## glassy InGaZnO4, In atom (bonded to 6 O at 2.08 to 2.40 Å), defect-free, quenched sample 6
r2SCAN with semicore states results
remark: such values missed their lab check, which had only other elements; a learned potential made the glass; the sign means little, as η is near 1
¹¹⁵In C_Q: 168 MHz

## amorphous 4:1:1 indium-gallium-zinc oxide, In atom (bonded to 6 O; to 5 O without the defect; 3.96 Å from the defect) at an O vacancy holding one H (charge -1; as H on metal; the missing O was bonded to 4 In; nearest metals In at 1.8 Å, In at 2.0 Å, In at 2.6 Å, In at 2.8 Å and In at 3.4 Å)
r²SCAN results
remark: such values missed their lab check, which had only other elements; a learned potential made the glass; it may ionize in a larger cell; metals trap two of the electrons, and in HSE06 such forms are almost never as stable as charge +1
¹¹⁵In C_Q: -244 MHz
EFG asymmetry parameter η: 0.04

## amorphous 5:1:3 indium-gallium-zinc oxide, In atom (with a share of the trapped electrons; neighbours O at 2.14, 2.18 and 2.20 Å; nearest metal In at 2.84 Å; 4.04 Å from the defect) at interstitial H (charge -1; as a hydroxyl; nearest metals Zn at 2.5 Å, Zn at 2.6 Å, Zn at 2.6 Å, In at 2.9 Å and In at 2.9 Å)
r²SCAN results
remark: such values missed their lab check, which had only other elements; a learned potential made the glass; metals trap two of the electrons, and in HSE06 such forms are almost never as stable as charge +1; includes a lasting rearrangement of the glass
¹¹⁵In C_Q: 319 MHz
EFG asymmetry parameter η: 0.54

## amorphous In-Ga-Zn oxide (In:Ga:Zn = 5:1:6), In atom (bonded to 6 O; 3.91 Å from the defect) at interstitial H (charge +1; as a hydroxyl; nearest metals Zn at 2.6 Å, Zn at 2.6 Å, In at 2.6 Å, Zn at 2.8 Å and Zn at 2.8 Å)
r²SCAN results
remark: such values missed their lab check, which had only other elements; a learned potential made the glass; includes a lasting rearrangement of the glass
¹¹⁵In C_Q: -213 MHz
EFG asymmetry parameter η: 0.38

## amorphous 2:1:1 indium-gallium-zinc oxide, In atom (bonded to 6 O; 3.50 Å from the defect) at interstitial H (charge +1; as a hydroxyl; nearest metals Zn at 2.3 Å, In at 2.6 Å, In at 2.7 Å, In at 2.9 Å and In at 2.9 Å)
LAK on r2SCAN geometries results
remark: such values missed their lab check, which had only other elements; a learned potential made the glass
¹¹⁵In C_Q: 268 MHz

## amorphous oxide of In and Ga in the atomic ratio 2:1, In atom (with a share of the trapped electrons; neighbours O at 2.12, 2.18, 2.34 and 2.49 Å; nearest metal In at 2.79 Å; 3.41 Å from the defect) at interstitial H (charge -1; as a hydroxyl; nearest metals Ga at 2.4 Å, In at 2.4 Å, Ga at 2.4 Å, In at 2.7 Å and Ga at 2.7 Å)
HSE06 on r2SCAN geometries results
remark: such values missed their lab check, which had only other elements; a learned potential made the glass; the structure isn't a minimum in HSE06; metals trap two of the electrons, and in HSE06 such forms are almost never as stable as charge +1
¹¹⁵In C_Q: -485 MHz
EFG asymmetry parameter η: 0.09

## amorphous 10:1:1 indium-gallium-zinc oxide, In atom (bonded to 5 O; 3.89 Å from the defect) at interstitial H (charge +1; as a hydroxyl; nearest metals Ga at 2.4 Å, In at 2.6 Å, In at 2.9 Å, In at 3.1 Å and In at 3.3 Å)
HSE06 on r2SCAN geometries results
remark: such values missed their lab check, which had only other elements; a learned potential made the glass; includes a lasting rearrangement of the glass
¹¹⁵In C_Q: -164 MHz

## glassy In2O3, In atom (bonded to 6 O at 2.10 to 2.25 Å), defect-free, quenched sample 4
r²SCAN results
remark: such values missed their lab check, which had only other elements; a learned potential made the glass
¹¹⁵In C_Q: 120 MHz
EFG asymmetry parameter η: 0.41